[DFT-r2SCAN] triclinic CsAlC2S3O3 (P1) (remark: doubtful): orientationally averaged effective hole mass (harmonic average) = 1.232 m_e
[BLYP] rhombohedral Sr3In4O9 (R3) (remark: doubtful): orientationally averaged effective hole mass (harmonic average) = 2.067 m_e
[DFT-PBEsol] SrCaPbSnO6 (Pc) (remark: doubtful): orientationally averaged effective hole mass (harmonic average) = 3.169 m_e
[DFT-r2SCAN] tetragonal ZnInGaTe4 (I-4): orientationally averaged effective hole mass (harmonic average) = 0.243 m_e
[DFT-r2SCAN] trigonal CsRbSF6 (P3m1) (remark: doubtful): orientationally averaged effective hole mass (harmonic average) = 3.176 m_e
[LAK] rhombohedral TlAsTe2 (R3m) (remark: doubtful: the gap is so narrow that the bands may be inverted): orientationally averaged effective hole mass (harmonic average) = 0.278 m_e
[WC] orthorhombic Rb3TaTe2Po2 (Fmm2): orientationally averaged effective hole mass (harmonic average) = 0.696 m_e
[DFT-r2SCAN] monoclinic CsRbH4As2 (Pm): orientationally averaged effective hole mass (harmonic average) = 0.659 m_e
[DFT-r2SCAN] CsZnCuSe2 (Cmme) (remark: doubtful): orientationally averaged effective hole mass (harmonic average) = 1.324 m_e
[DFT-r2SCAN] Sr2MnMgO2Se2 (Cm) (remark: doubtful): orientationally averaged effective hole mass (harmonic average) = 1.184 m_e
[DFT-r2SCAN] CaCdVO4 (Cm) (remark: doubtful): orientationally averaged effective hole mass (harmonic average) = 2.679 m_e
[mBEEF] tetragonal AgInSiS4 (I-4): orientationally averaged effective hole mass (harmonic average) = 1.171 m_e
[AM05+U] orthorhombic PbZn3Se3Te (Pmm2) (remark: doubtful): orientationally averaged effective hole mass (harmonic average) = 0.795 m_e
[SG4] rhombohedral SrThBr6 (R-3) (remark: doubtful): orientationally averaged effective hole mass (harmonic average) = 3.273 m_e
[DFT-PBEsol] rhombohedral Mg3ZnSi2O8 (R-3m) (remark: doubtful): orientationally averaged effective hole mass (harmonic average) = 1.372 m_e
[OFR2] ZrGe2O6 (Cm) (remark: doubtful): orientationally averaged effective hole mass (harmonic average) = 3.525 m_e
[TASK] rhombohedral SrIn2SnO6 (R3) (remark: doubtful): orientationally averaged effective hole mass (harmonic average) = 3.410 m_e
[LDA+SOC] rhombohedral NaIrS2 (R-3m): orientationally averaged effective hole mass (harmonic average) = 0.978 m_e
[SCAN] AlGeO3 (P-31m): orientationally averaged effective hole mass (harmonic average) = 0.677 m_e
[DFT-PBEsol] tetragonal CuIn5S4Se4 (P-42m) (remark: doubtful: the gap is so narrow that the bands may be inverted): orientationally averaged effective hole mass (harmonic average) = 0.210 m_e
[DFT-r2SCAN] BiAlPAs (Cc): orientationally averaged effective hole mass (harmonic average) = 0.369 m_e, polycrystalline shear modulus in the Voigt-Reuss-Hill approximation = 23.40 GPa, Young's modulus (Voigt–Reuss–Hill average) = 60.84 GPa, ν_H = 0.300, longitudinal sound speed in the polycrystalline material = 3.831 km/s, transverse sound velocity v_t of the polycrystalline aggregate = 2.048 km/s
[v2-sregTM] BiInSb2S6 (Cm): orientationally averaged effective hole mass (harmonic average) = 0.754 m_e
[DFT-r2SCAN] KNaYScSe4 (P2/m): orientationally averaged effective hole mass (harmonic average) = 0.440 m_e
[DFT-PBEsol] monoclinic Cs2Al2P2S (C2/m): orientationally averaged effective hole mass (harmonic average) = 0.608 m_e, polycrystalline shear modulus in the Voigt-Reuss-Hill approximation = 20.37 GPa, Young's modulus (Voigt–Reuss–Hill average) = 50.12 GPa, ν_H = 0.230, longitudinal sound speed in the polycrystalline material = 4.011 km/s